Computed values

Al8Sn (I4/mmm, tetragonal) by HSE06 -> density of states within about 0.2 eV of the Fermi level 0.361 states/eV per atom
SrFe2Se6 (P-31m, trigonal), at 1 GPa by vdW-DF2 (remark: doubtful: the cells may differ in a second way, such as a distortion that only some of them made, so their differences needn't come from the stated change) -> density of states within about 0.2 eV of the Fermi level 0.715 states/eV per atom, spin polarisation near the Fermi level -50.71 %, largest spin moment on one atom 1.648 μB
YScSe (P4/nmm), -0.8% biaxial strain in the (001) plane by PBEsol -> density of states within about 0.2 eV of the Fermi level 0.785 states/eV per atom, energy relative to the unstrained cell 1.551 meV/atom, mean in-plane stress, positive in tension -1.447 GPa
Y2AsBi (P4/mmm, tetragonal), on the lattice of Y2AsSb by r²SCAN+rVV10 -> density of states within about 0.2 eV of the Fermi level 0.085 states/eV per atom
V2AlC MAX phase (P63/mmc) by PBEsol -> density of states within about 0.2 eV of the Fermi level 0.553 states/eV per atom
Heusler FeCo2Ge by WC -> density of states within about 0.2 eV of the Fermi level 1.194 states/eV per atom, mean Fermi velocity 2.081 10⁵ m/s, spin polarisation near the Fermi level -67.57 %, largest spin moment on one atom 2.698 μB
SrAl2 (P6/mmm, hexagonal), on the lattice of SrGa2 by LDA -> density of states within about 0.2 eV of the Fermi level 0.561 states/eV per atom, mean Fermi velocity 4.786 10⁵ m/s
ScRhPtSn (I-4m2, tetragonal), +3% biaxial strain in the (110) plane by LDA -> density of states within about 0.2 eV of the Fermi level 0.534 states/eV per atom, mean Fermi velocity 2.596 10⁵ m/s
LaPtAlGe (Cmcm, orthorhombic) by r²SCAN+rVV10 -> density of states within about 0.2 eV of the Fermi level 0.580 states/eV per atom
Au4Ag4Pb (I4/mmm, tetragonal) by LDA -> density of states within about 0.2 eV of the Fermi level 0.286 states/eV per atom
RhRu6Pt (P-6m2) by r2SCAN -> density of states within about 0.2 eV of the Fermi level 0.961 states/eV per atom, shear modulus (Hill average) 165.9 GPa, Young's modulus (Hill average) 425.6 GPa, elastic constant C11 569.7 GPa, elastic constant C12 198.0 GPa, elastic constant C13 190.4 GPa
WV2S4Se2 (P-6m2) by r²SCAN+D3(BJ) -> density of states within about 0.2 eV of the Fermi level 0.234 states/eV per atom, spin polarisation near the Fermi level -56.25 %, largest spin moment on one atom 1.026 μB
CaPt2AlGa (P4/nmm, tetragonal), on the lattice of CaPt2AlSi by PBEsol -> density of states within about 0.2 eV of the Fermi level 0.460 states/eV per atom, shear modulus (Hill average) 31.70 GPa, Young's modulus (Hill average) 88.31 GPa, elastic constant C11 157.5 GPa, elastic constant C12 107.7 GPa, elastic constant C13 137.7 GPa
Hf2Ir2Zn (P4/mbm, tetragonal), on the lattice of Hf2Co2Zn by r2SCAN -> density of states within about 0.2 eV of the Fermi level 0.586 states/eV per atom
FePtAuCu (I-4m2, tetragonal) by LDA -> density of states within about 0.2 eV of the Fermi level 0.862 states/eV per atom, mean Fermi velocity 2.627 10⁵ m/s, spin polarisation near the Fermi level -72.02 %, largest spin moment on one atom 2.886 μB, magnetocrystalline anisotropy (positive for an easy axis) -0.564 meV/atom, magnetocrystalline anisotropy per volume (positive for an easy axis) -6.665 MJ/m³
Ti2FePt (P4/mmm, tetragonal) by rSCAN -> density of states within about 0.2 eV of the Fermi level 0.791 states/eV per atom, mean Fermi velocity 2.910 10⁵ m/s
Ta3Mo5 (Imm2, orthorhombic) by HSE06 -> density of states within about 0.2 eV of the Fermi level 0.404 states/eV per atom
VAg6In (P4/mmm, tetragonal) by r²SCAN+rVV10 (remark: not the ground state) -> density of states within about 0.2 eV of the Fermi level 0.393 states/eV per atom, spin polarisation near the Fermi level 15.00 %, largest spin moment on one atom 2.858 μB
Ta2MoTe6 (P-6m2) by r2SCAN -> density of states within about 0.2 eV of the Fermi level 0.566 states/eV per atom
NbMoCo3Al3 (Pmm2) by PBEsol -> density of states within about 0.2 eV of the Fermi level 0.925 states/eV per atom, spin polarisation near the Fermi level -21.58 %, largest spin moment on one atom 1.041 μB
Au5Zn3 (P4/mmm, tetragonal), at 10 GPa by r2SCAN -> density of states within about 0.2 eV of the Fermi level 0.220 states/eV per atom
YSn2 (Cmcm, orthorhombic), +2.4% biaxial strain in the (001) plane by PBEsol -> density of states within about 0.2 eV of the Fermi level 0.472 states/eV per atom, energy relative to the unstrained cell 9.505 meV/atom, mean in-plane stress, positive in tension 2.405 GPa
BiSb2Te4 (R-3m, rhombohedral) by BEEF-vdW (remark: doubtful) -> density of states within about 0.2 eV of the Fermi level 0.562 states/eV per atom
D019 Fe3Ga (P63/mmc), spins 120° order by WC -> density of states within about 0.2 eV of the Fermi level 1.404 states/eV per atom, largest spin moment on one atom 1.828 μB, energy relative to the parallel start 230.8 meV per Fe atom [experiment: Fe3Ga (Fm-3m): ordered moment = 2.18 μB (for Fe, 298 K, site D)]